formula & space group & case & theory & remark & highest zone-center phonon frequency [cm-1] \\
\hline
orthorhombic silver palladium oxide (Ag$_{2}$PdO$_{2}$) & Immm & +1% biaxial strain in the (010) plane & DFT-PBEsol & without LO-TO splitting & 468 \\